First-principles data

In3Ga2AlP6 (space group Pm); optB88-vdW (remark: doubtful: it includes the strain energy of another functional's geometry); alloy formation enthalpy from the Pm parent compounds Ga₅AlP₆ and In₅AlP₆ 14.51 meV/atom